Calculated properties

Formula & System & Theory & Remark & Result \\
\hline
bare Ni(111) & surface Ni atom (bonded to H and 9 Ni, and to N of the adsorbate; 0.2 Å above the adsorbate-free surface's top heavy atom) beside the adsorbed product of the step N2H4 → NHNH2* + H* (N2H4 dissociates at a bond to H), coverage 1.20 per nm² & r2SCAN ΔSCF on r2SCAN+rVV10 geometries & the product may have lower forms; about the mean of a spin-split line & ΔBE(Ni 2p3/2) vs. the substrate peak 0.17 eV; initial-state contribution to the Ni 2p3/2 core-level shift relative to the substrate peak -0.11 eV; final-state term of ΔE$_B$(Ni 2p3/2) relative to the substrate peak 0.28 eV \\
uncovered (111) face of copper & Ni atom (in C3NiO3; bonded to 3 C, and to 3 Cu of the surface) of the adsorbed product of the step Ni(CO)4 → Ni(CO)3* + CO*, surface coverage 1.14 nm⁻² & PBEsol ΔSCF on r2SCAN+rVV10 geometries & not checked against measurements; the product may have lower forms; less sure for a transition metal in a compound & E$_B$(Ni 2p3/2) + Φ(adsorbate-free surface) − E$_B$(Ni 2p3/2 of Ni bonded to 4 C in gas-phase Ni(CO)$_4$) -2.74 eV \\